With r2SCAN, we obtain for an O vacancy in amorphous In-Ga-Zn oxide (In:Ga:Zn = 1:3:6) (154-atom sample no. 5, Fermi level at the conduction band minimum, against ½O2) (remark: a learned potential made the glass; not checked against measurements) a minimum formation energy among the sites for charge +2 of 2.25 eV and a minimum formation energy among the sites for charge 0 of 2.83 eV.